Crystal, Space group, Case, Theory, Modulus of elasticity in shear [GPa], Elastic modulus (E) [GPa], lab value
NaSb3O4I2, Amm2, -, r²SCAN, 27, 67, -
Ca3Pd4P4, Pmmm, -, r²SCAN, 48, 124, -
NaAlP, P-3m1, -, r²SCAN, 16, 39, -
white P, "P-1, triclinic", -, r2SCAN+rVV10, 5, 12, "P (plastic crystal phase): shear modulus = 1.8 GPa; P (white, I-43m): Young's modulus = 4.61 GPa"
calcium titanium tin oxide CaTi2SnO6, "P21/m, monoclinic", NM calculation, r²SCAN, 75.6, 198, -
Cu2Al2Se3S, C2, -, r²SCAN, 33, 87, -
Mn3O8P2, "P21/c, monoclinic", -, r2SCAN+U, 36, 96, -
Y3Fe intermetallic, "Pnma, orthorhombic", NM calculation, r²SCAN, 23.7, 62.4, -